Calculated properties

## cubic Laves phase NbCr2
BEEF-vdW results
lowest Γ-point phonon frequency excluding acoustic modes (imaginary reported as negative): 189.8 cm^-1

## NiAs-type VP, initialized in the NiAs-type phase
LDA results
remark: doubtful
average Fermi velocity: 2.438 10⁵ m/s